With r²SCAN, we obtain for Ba2GaPdZn6 (space group R-3m) a nearest neighbours (Pd–Zn) of 2.45 Å, a nearest neighbours (Zn–Ga) of 2.60 Å and a nearest neighbours (Ba–Zn) of 3.41 Å. Calculations on YBi2MnO6 (space group P1) with r2SCAN+U yield a nearest neighbours (Mn–O) of 1.92 Å, a nearest neighbours (Bi–O) of 2.17 Å and a nearest neighbours (Y–O) of 2.17 Å. With r²SCAN, we obtain for IrPdRh4 (space group P4/mmm) a nearest neighbours (Rh–Rh) of 2.68 Å, a nearest neighbours (Rh–Ir) of 2.69 Å and a nearest neighbours (Pd–Pd) of 2.70 Å. Calculations on Sb4W5 (space group I4/m) with r²SCAN yield a nearest neighbours (W–Sb) of 2.70 Å and a nearest neighbours (W–W) of 2.81 Å. With r2SCAN+rVV10, we obtain for LaCeH2Cl4 (space group P-6m2) a nearest neighbours (Ce–H) of 2.31 Å, a nearest neighbours (La–H) of 2.31 Å, a nearest neighbours (Ce–Cl) of 2.90 Å and a nearest neighbours (La–Cl) of 2.92 Å. With r2SCAN+rVV10, we obtain for C11H11CuNO7 (space group P-1) a nearest neighbours (H–O) of 0.98 Å, a nearest neighbours (H–C) of 1.08 Å, a nearest neighbours (C–O) of 1.24 Å, a nearest neighbours (N–C) of 1.33 Å, a nearest neighbours (C–C) of 1.37 Å and a nearest neighbours (Cu–O) of 1.91 Å. With r²SCAN, we obtain for HfTi6In (space group Amm2) a nearest neighbours (Ti–Ti) of 2.79 Å, a nearest neighbours (Hf–Ti) of 2.92 Å and a nearest neighbours (Ti–In) of 2.95 Å. With r²SCAN, we obtain for Ga5Pt2Sc5 (space group C2/m) a nearest neighbours (Pt–Ga) of 2.53 Å, a nearest neighbours (Sc–Pt) of 2.67 Å, a nearest neighbours (Ga–Ga) of 2.68 Å and a nearest neighbours (Sc–Ga) of 2.76 Å. Calculations on LiLa3SnS7 (space group P63) with r²SCAN yield a nearest neighbours (Sn–S) of 2.35 Å, a nearest neighbours (Li–S) of 2.60 Å and a nearest neighbours (La–S) of 2.85 Å. With r2SCAN+rVV10, we obtain for Bi5SbY6 (space group C2/m) a nearest neighbours (Y–Sb) of 3.11 Å and a nearest neighbours (Y–Bi) of 3.14 Å. Calculations on BaAl2O4 (space group Pnma) with r²SCAN yield a nearest neighbours (Al–O) of 1.82 Å and a nearest neighbours (Ba–O) of 2.62 Å. With r2SCAN+rVV10, we obtain for AgTe2Y (space group P3m1) a nearest neighbours (Ag–Te) of 2.74 Å and a nearest neighbours (Y–Te) of 3.04 Å. Calculations on Mg4Rh5Ta (space group P4/mmm) with r²SCAN yield a nearest neighbours (Mg–Rh) of 2.64 Å and a nearest neighbours (Ta–Rh) of 2.66 Å. With r²SCAN, we obtain for Y2FePtC (space group P4/mmm) a nearest neighbours (Fe–C) of 1.84 Å, a nearest neighbours (Y–C) of 2.47 Å and a nearest neighbours (Y–Pt) of 3.08 Å. Calculations on ordered Zr0.5Ti0.5Sb0.5P0.5 (space group P63mc) with r²SCAN yield a nearest neighbours (Ti–P) of 2.47 Å, a nearest neighbours (Zr–P) of 2.59 Å and a nearest neighbours (Ti–Sb) of 2.82 Å. With r2SCAN+rVV10, we obtain for Ac2Cs3Se6Tm (space group C2/m) a nearest neighbours (Tm–Se) of 2.88 Å, a nearest neighbours (Ac–Se) of 3.11 Å and a nearest neighbours (Cs–Se) of 3.57 Å.